DFT results

DFT-PBE run on InGaAl2Sb4 [P1], P1 order with 50% unlike pairs finished: formation enthalpy = -0.14 eV atom⁻¹
DFT-PBE run on monoclinic ZrMoO5 [No. 6] (remark: doubtful: it includes the strain energy of another functional's geometry) finished: formation enthalpy = -2.50 eV atom⁻¹
DFT (r2SCAN) run on B3AlIn2N6 [P31m] finished: formation enthalpy = -0.30 eV atom⁻¹
PBE+D3(BJ) run on orthorhombic SnTeO4 [No. 65] finished: formation enthalpy = -1.09 eV atom⁻¹